* RbY₂InS₄ (space group P6̄m2), -2% equibiaxial strain in (112̄0): DFT (r2SCAN) ΔE vs. the undeformed cell 6.294 meV per atom, mean in-plane normal stress in the tension-positive convention -1.921 GPa